Calculated properties

[TPSS] Ag2 Cs3 K1 Sb2 (space group Pm): CBM effective mass = 0.39 m₀
[PBEsol] Al7 P6 Sb1 (space group Cm), uniaxial [010] strain of -0.75% (remark: doubtful): CBM effective mass = 0.31 m₀
[r2SCAN] YbFCl (space group P4/nmm), at 6 GPa (remark: doubtful: two programs disagree under PBEsol): CBM effective mass = 0.46 m₀
[PBEsol] Ag2 Cu1 Fr1 Te2 (space group C2/m): CBM effective mass = 0.35 m₀
[r2SCAN] Na1 O8 S2 Sc1 (space group C2/m) (remark: doubtful): CBM effective mass = 2.54 m₀
[LDA] Bi1 I6 In1 Na2 (space group R3), under biaxial strain of +1% in the (0001) plane (remark: doubtful): CBM effective mass = 0.62 m₀
[MGGAC] Be4 Cd1 Te5 (space group I-4m2) (remark: doubtful): CBM effective mass = 0.40 m₀
[HSE06] CsMnBr3 (space group P63/mmc) (remark: not the ground state): CBM effective mass = 1.08 m₀
[r2SCAN] At2 Hg1 (space group I-42d): CBM effective mass = 0.18 m₀
[TPSS] C1 Sn1 (space group P63mc), uniaxial [11-20] strain of +1.6%: CBM effective mass = 0.06 m₀
[mBJ] perovskite MgGeO3 (space group Pnma): CBM effective mass = 0.47 m₀
[N12] C2 N2 Te4 (space group P21/c): CBM effective mass = 1.03 m₀
[OFR2] Cd3 Mg2 S1 Te4 (space group Cm): CBM effective mass = 0.15 m₀
[PBEsol] beta′-MoO3 (space group P21/c): CBM effective mass = 0.41 m₀
[TASK] Cu1 Hg1 Sc1 Te3 (space group Cm) (remark: doubtful): CBM effective mass = 0.62 m₀
[PBEsol] As1 P1 Sr2 Zn1 (space group Cmc21), under 4 GPa: CBM effective mass = 0.30 m₀
[r2SCAN] As3 B5 P1 Sb1 (space group R3m), ε_biax = +1% in the (0001) plane, all other strains zero: CBM effective mass = 0.32 m₀
[r2SCAN] Al1 In5 P5 Sb1 (space group Pmm2), uniaxial [100] strain of +1%: CBM effective mass = 0.08 m₀
[PBEsol] Ga1 Ge1 K1 O4 (space group I-4), uniaxial [110] strain of -3%: CBM effective mass = 0.52 m₀
[LDA] Mg1 Te2 Zr1 (space group P63/mmc) (remark: doubtful: the gap is so narrow that the bands may be inverted): CBM effective mass = 0.42 m₀
[HSE06+D3] SeOH2 (space group Pca21): CBM effective mass = 0.53 m₀
[LDA] KCdCO3H (space group P-6m2), with the lattice vectors of KCdCO3F: CBM effective mass = 0.32 m₀
[HSE06] R-Nb2O5 (space group C2/m), ε_biax = +2% in the (010) plane, all other strains zero: CBM effective mass = 0.72 m₀; vs lab value: Nb2O5 (α): electron mass 4 m_e (oxygen-deficient, n-type, Seebeck effect)
[r2SCAN] Ba2 F12 Hf1 Zr1 (space group C222), under biaxial strain of +0.5% in the (100) plane (remark: doubtful: two programs disagree under PBEsol): CBM effective mass = 8.40 m₀